formula	symmetry	functional	remark	E_form [eV atom⁻¹]
AlGaCo2	P4/mmm, No. 123	r²SCAN	-	-0.39
KVBr4Cl2	I-4m2	PBEsol	-	-1.14
GaIn5P4Sb2	P3m1, No. 156	PET-MAD-S 1.6 (machine-learned potential)	-	-0.27
SnCoFeV	F-43m, No. 216	LDA	-	-0.02
Rb2TiBrCl5	I4mm	MS1	-	-1.90
Ag3SbSe3	R3c, No. 161	HSE06	-	-0.22
RhKTe2	P-3m1, No. 164	LAK	doubtful: it includes the strain energy of another functional's geometry	-0.72
TaNb3N4	Cmm2	r²SCAN+D3(BJ)	doubtful: it includes the strain energy of another functional's geometry	-1.40
PbCuAsO4	P-1, No. 2	PBEsol	-	-1.12
Mo5ZrGe2	P-4m2, No. 115	PBEsol	-	-0.26
MoPt2Al	P4/mmm	SCAN	doubtful: it includes the strain energy of another functional's geometry	-0.77
PoCl	C2/m, No. 12	rVV10	-	-0.55